Computed values

| Formula | Symmetry | System | Theory | Result |
|---|---|---|---|---|
| ZrCuSn | P63mc | - | HISS | density of states within about 0.2 eV of the Fermi energy 0.349 states/eV per atom |
| In₅N₂P₂As | #160 | +1.6% biaxial strain in the (0001) plane | r2SCAN | density of states within about 0.2 eV of the Fermi energy 0.071 states/eV per atom; E_strained − E_unstrained 4.993 meV per atom; average in-plane stress (σ_xx + σ_yy)/2 (tensile > 0) 2.220 GPa |
| LaAuGa₃ | #107 | - | PBEsol | density of states within about 0.2 eV of the Fermi energy 0.280 states/eV per atom; ħω_p (directional average) 4.144 eV; ħω_p,ab 4.235 eV; Drude plasma frequency for light polarized along c 3.957 eV; orientationally averaged ρλ figure of merit 21.27 10⁻¹⁶ Ω m²; product of resistivity and electron mean free path in the ab plane 20.29 10⁻¹⁶ Ω m² |
| LaSiAl₃ | #107 | on the lattice of LaGaAl3 | r2SCAN+SOC | density of states within about 0.2 eV of the Fermi energy 0.398 states/eV per atom |
| La₂MnCoSi₆ | #38 | -0.75% biaxial strain in the (001) plane | r2SCAN | density of states within about 0.2 eV of the Fermi energy 0.407 states/eV per atom; E_strained − E_unstrained 1.322 meV per atom; average in-plane stress (σ_xx + σ_yy)/2 (tensile > 0) -1.643 GPa |
| Mg₃Ag₂Zn | #65 | - | PBEsol | density of states within about 0.2 eV of the Fermi energy 0.277 states/eV per atom; ħω_p (directional average) 7.726 eV; orientationally averaged ρλ figure of merit 10.24 10⁻¹⁶ Ω m² |
| Y4ZnSi3 | P4/mmm | on the lattice of Y4ZnGa3 | r2SCAN | density of states within about 0.2 eV of the Fermi energy 0.713 states/eV per atom |
| TiAl₃ | #221 | at 12 GPa | r2SCAN | density of states within about 0.2 eV of the Fermi energy 0.509 states/eV per atom; average v_F 5.660 10⁵ m/s |